Computed values

With rev-vdW-DF2 on r2SCAN+rVV10 geometries, we obtain for one CH4 molecule in organosilicate glass (SiCOH) in porous form (methyl:Si = 2:3, cell formula Si27C18O45H54) (diffusion bottleneck in a single cell, its center 3.16 Å from the closest atom of the guest-free glass, closest contact d(H···H) = 2.90 Å) (remark: not checked against measurements; the glass is a bond-switching model) a permeation activation energy EP (maximum along the most favorable pathway through the glass, measured from the free gas) of -0.14 eV and a diffusion barrier (highest point on the lowest-barrier path through the glass, relative to the lowest-energy site) of 0.05 eV.
With PBE0-D3(BJ) on r2SCAN+rVV10 geometries, we obtain for one Kr atom in amorphous ZrO2 (at one cell's bottleneck, in a ring of 5 Zr and 5 O atoms, centred 1.68 Å from the nearest atom of the undisturbed glass, closest contact Kr to O 2.55 Å) (remark: not checked against measurements; a learned potential made the glass; bonds of the glass change; a lower path may be missing) a permeation activation energy EP (maximum along the most favorable pathway through the glass, measured from the free gas) of 6.37 eV and a diffusion barrier (highest point on the lowest-barrier path through the glass, relative to the lowest-energy site) of 3.91 eV.
With r2SCAN on r2SCAN+rVV10 geometries, we obtain for one HCl molecule in densified form of amorphous SiO2 (at the bottleneck of one simulation cell, within a ring of 8 Si and 8 O, centered 1.77 Å from the nearest atom of the unperturbed glass, shortest contact H···O 1.71 Å) (remark: not checked against measurements; the glass is a bond-switching model; for the intact gas, which may also react with the glass) a permeation activation energy EP (maximum along the most favorable pathway through the glass, measured from the free gas) of 2.29 eV and a diffusion barrier (highest point on the lowest-barrier path through the glass, relative to the lowest-energy site) of 2.27 eV.
With PBE0-D3(BJ) on r2SCAN+rVV10 geometries, we obtain for one N2 molecule in a-C:H (36 at.% H, C96H54) (passing through the 21-membered carbon ring at one cell's bottleneck, centered 1.34 Å from the nearest atom of the glass before gas insertion, closest approach N to H 2.03 Å) (remark: not checked against measurements; the glass is a bond-switching model; for the intact gas, which may also react with the glass) a permeation activation energy EP (maximum along the most favorable pathway through the glass, measured from the free gas) of 1.36 eV and a diffusion barrier (highest point on the lowest-barrier path through the glass, relative to the lowest-energy site) of 1.68 eV.
With r2SCAN on r2SCAN+rVV10 geometries, we obtain for one NH3 molecule in hydrogenated a-SiC containing 42 atom % H (Si40C44H60 supercell) (one cell, at the bottleneck, ring composition Si9C9, d(center–nearest atom, pristine glass) = 1.63 Å, contact d_min = 1.81 Å (H···H)) (remark: not checked against measurements; the glass is a bond-switching model) a permeation activation energy EP (maximum along the most favorable pathway through the glass, measured from the free gas) of 1.49 eV and a diffusion barrier (highest point on the lowest-barrier path through the glass, relative to the lowest-energy site) of 1.76 eV.
With r2SCAN+rVV10, we obtain for one Ne atom in fluorosilicate glass (SiOF) with 7% F (modelled as Si36F8O68) (at one cell's bottleneck, in a ring of 7 Si and 7 O atoms, centred 2.04 Å from the nearest atom of the undisturbed glass, closest contact Ne to O 2.49 Å) (remark: not checked against measurements; the glass is a bond-switching model) a permeation activation energy EP (maximum along the most favorable pathway through the glass, measured from the free gas) of 0.19 eV, a diffusion barrier (highest point on the lowest-barrier path through the glass, relative to the lowest-energy site) of 0.35 eV and a ZPE-corrected minus uncorrected permeation barrier of 0.02 eV.
Calculations on one H2O molecule in amorphous organosilica (SiCOH) with a quarter of its siloxane linkages replaced by Si-CH2-Si (represented by Si32C16O48H32) (single-cell bottleneck, center-to-nearest-atom distance 1.75 Å in the pristine glass, closest approach 1.89 Å between H and O) with rev-vdW-DF2 on r2SCAN+rVV10 geometries (remark: not checked against measurements; the glass is a bond-switching model) yield a permeation activation energy EP (maximum along the most favorable pathway through the glass, measured from the free gas) of -0.12 eV and a diffusion barrier (highest point on the lowest-barrier path through the glass, relative to the lowest-energy site) of 0.41 eV.
With rev-vdW-DF2 on r2SCAN+rVV10 geometries, we obtain for one HF molecule in methyl-terminated OSG (SiCOH) with Me/Si = 1.0 (Si22C22O33H66 cell) (remark: not checked against measurements; the glass is a bond-switching model; in some cells a lower path may be missing, or one of the path's saddles is unconfirmed, so the barrier may be too low, or the top is approximate, as no saddle converged) a median permeation barrier over 5 cells (highest point on the lowest-barrier path through the glass, relative to the free gas) of -0.06 eV and a diffusion energy barrier ΔE_diff (top of the easiest pathway through the glass, with the lowest-energy site as zero), median value for 5 cells of 0.45 eV.
With rev-vdW-DF2 on r2SCAN+rVV10 geometries, we obtain for one H2 molecule in hydrogenated amorphous silicon carbonitride (SiCN:H) with 21% H (modelled as Si46N32C26H28) (at one cell's bottleneck, in a ring of 8 Si, 4 C and 4 N atoms, centred 1.62 Å from the nearest atom of the undisturbed glass, closest contact H to H 1.57 Å) (remark: not checked against measurements; the glass is a bond-switching model; for the intact gas, which may also react with the glass) a permeation activation energy EP (maximum along the most favorable pathway through the glass, measured from the free gas) of 0.65 eV and a diffusion barrier (highest point on the lowest-barrier path through the glass, relative to the lowest-energy site) of 0.83 eV.
Calculations on one Kr atom in a-SiO2 (1 OH per 6 Si, Si36O75H6 supercell) (at the bottleneck of one simulation cell, within a ring of 9 Si and 9 O, centered 2.09 Å from the nearest atom of the unperturbed glass, shortest contact Kr···O 2.74 Å) with r2SCAN on r2SCAN+rVV10 geometries (remark: not checked against measurements; the glass is a bond-switching model) yield a permeation activation energy EP (maximum along the most favorable pathway through the glass, measured from the free gas) of 2.11 eV and a diffusion barrier (highest point on the lowest-barrier path through the glass, relative to the lowest-energy site) of 2.07 eV.
With r2SCAN+rVV10, we obtain for one CH4 molecule in organosilicate glass (SiCOH) with one methyl group to three Si (modelled as Si30C10O55H30) (at one cell's bottleneck, centred 1.69 Å from the nearest atom of the undisturbed glass, closest contact H to H 1.99 Å) (remark: not checked against measurements; the glass is a bond-switching model; a lower path may be missing) a permeation activation energy EP (maximum along the most favorable pathway through the glass, measured from the free gas) of 0.51 eV, a diffusion barrier (highest point on the lowest-barrier path through the glass, relative to the lowest-energy site) of 0.83 eV and a ZPE-corrected minus uncorrected permeation barrier of 0.09 eV.
Calculations on one Ar atom in BSG oxide with a 4:15 B-to-Si atomic ratio (simulation cell Si30B8O72) (at the diffusion bottleneck of one model cell, within a ring of 7 silicon, 3 boron and 10 oxygen atoms, centred 2.34 Å from the nearest atom of the undistorted glass, with a closest contact of 2.71 Å between Ar and B) with PBE0-D3(BJ) on r2SCAN+rVV10 geometries (remark: not checked against measurements; the glass is a bond-switching model) yield a permeation activation energy EP (maximum along the most favorable pathway through the glass, measured from the free gas) of 0.53 eV and a diffusion barrier (highest point on the lowest-barrier path through the glass, relative to the lowest-energy site) of 0.80 eV.